First-principles data

| Formula | Symmetry | Functional | Result |
|---|---|---|---|
| TlAl(SO4)2 | P-3 | DFT-r2SCAN | high-frequency dielectric constant ε$_∞$ 2.70; lowest optical phonon frequency at Γ 44 cm⁻¹; max. Gamma-point phonon frequency (incl. LO/TO splitting) 1276 cm⁻¹ |
| I6 Mg2 Pb1 | P$\bar{3}$m1, #164 | DFT-r2SCAN | high-frequency dielectric constant ε$_∞$ 4.58 |